| compound | symmetry | functional | result |
|---|---|---|---|
| Bi₂InTeSe₃Cl | Cm | r²SCAN | Voigt–Reuss–Hill shear modulus 15.16 GPa; VRH Young's modulus 38.61 GPa; highest zone-center phonon frequency of the computed cell 197.5 1/cm; Hill-averaged Poisson ratio 0.273; aggregate compressional wave velocity VP 2.708 km s⁻¹; aggregate shear-wave velocity VS 1.514 km s⁻¹ |
| indium gallium aluminum antimonide (InGa₄AlSb₆) | P3m1 | PBEsol | Voigt–Reuss–Hill shear modulus 27.11 GPa; VRH Young's modulus 68.78 GPa; stiffness matrix element C11 89.32 GPa; stiffness matrix element C12 31.87 GPa; stiffness matrix element C13 26.84 GPa; stiffness matrix element C33 96.25 GPa |
| gallium aluminum antimonide (Ga₆AlSb₇) | R3m | PBEsol | Voigt–Reuss–Hill shear modulus 30.89 GPa; VRH Young's modulus 77.27 GPa; stiffness matrix element C11 97.90 GPa; stiffness matrix element C12 31.32 GPa; stiffness matrix element C13 25.59 GPa; stiffness matrix element C33 104.3 GPa |
| BaZn₂GeSi | I4mm | SevenNet-0 (machine-learned potential) | Voigt–Reuss–Hill shear modulus 13.83 GPa; VRH Young's modulus 38.09 GPa; stiffness matrix element C11 72.18 GPa; stiffness matrix element C12 35.96 GPa; stiffness matrix element C13 44.98 GPa; stiffness matrix element C33 70.57 GPa |
| Pb₃SSe₂ | P-3m1 | LDA | Voigt–Reuss–Hill shear modulus 33.27 GPa; VRH Young's modulus 84.25 GPa; stiffness matrix element C11 102.8 GPa; stiffness matrix element C12 30.55 GPa; stiffness matrix element C13 47.31 GPa; stiffness matrix element C33 84.86 GPa |
| intermetallic Fe₃PtMn₂ | Cmmm | MACE-MPA-0 (machine-learned potential) | Voigt–Reuss–Hill shear modulus 87.46 GPa; VRH Young's modulus 211.2 GPa; Hill-averaged Poisson ratio 0.207; aggregate compressional wave velocity VP 4.737 km s⁻¹; aggregate shear-wave velocity VS 2.879 km s⁻¹; Debye temperature from elastic constants 409.2 K |
| K2GaAlO4 | P2/m | PBEsol | Voigt–Reuss–Hill shear modulus 71.28 GPa; VRH Young's modulus 179.5 GPa; Hill-averaged Poisson ratio 0.259; aggregate compressional wave velocity VP 7.162 km s⁻¹; aggregate shear-wave velocity VS 4.082 km s⁻¹ |
| Hf6CNO | P312 | MACE-MPA-0 (machine-learned potential) | Voigt–Reuss–Hill shear modulus 91.02 GPa; VRH Young's modulus 235.4 GPa; highest zone-center phonon frequency of the computed cell 494.4 1/cm; Hf₆N₂O–Hf₆C₂O mixing energy (P-31m endmembers as reference) 1.754 meV per atom; Hill-averaged Poisson ratio 0.293; aggregate compressional wave velocity VP 4.865 km s⁻¹ |